Computed values

crystal & space group & case & method & remark & surface energy σ [J/m²] \\
\hline
Hf3As2S3 & P-62m & (10-10) surface, 6.2 Å film & PET-OMat-S (machine-learned potential) & - & 1.44 \\
Mg1 O3 Si1 (001) surface & #12 & 22.2 Å film & DFT (PBE) & - & 1.44 \\
N1 Zr2 (100) surface & #136 & 5.4 Å film & SevenNet-0 (machine-learned potential) & - & 1.73 \\
Hg2 Mg1 S1 Te2 (112̄0) surface & #156 & 6.7 Å film & r2SCAN meta-GGA & - & 0.23 \\
ThSiO4 & I41/amd & (110) surface, 10.1 Å film & r2SCAN meta-GGA & - & 1.25 \\
CsCl-type LiAg (110) surface & - & 6.7 Å film & DFT (PBE) & - & 0.62 \\
cotunnite-type CaH₂ (100) surface & - & 14.8 Å film & PET-OMat-S+D3(BJ) (machine-learned potential) & - & 0.79 \\
Ge1 Ta2 Te1 (010) surface & #44 & 3.6 Å film & DFT (PBE) & doubtful: it includes the strain energy of another functional's geometry & 1.45 \\
Cd2 S1 Se1 (100) surface & #129 & 8.0 Å film & r2SCAN meta-GGA & - & 0.38 \\
Ag1 Ti2 (001) surface & #139 & 12.1 Å film & PET-OMat-S (machine-learned potential) & - & 2.51 \\
Fe1 Mn1 Ni1 (112̄0) surface & #156 & 6.1 Å film & r2SCAN meta-GGA & doubtful: it includes the strain energy of another functional's geometry & 3.14 \\
PtAgCu3 & R3m & (11-20) surface, 8.2 Å film & SevenNet-0 (machine-learned potential) & - & 1.35 \\